Computed values

Compound  Symmetry  Theory  Result
monoclinic Cu1 F5 K1 O1 V1  Cc  r2SCAN+U  energy of the lowest non-altermagnetic order relative to the lowest altermagnetic order -0.5 meV per magnetic atom
hexagonal C2 V1 W1  P63/mmc  r2SCAN meta-GGA  modulus of elasticity in shear 200.3 GPa; elastic modulus (E) 503 GPa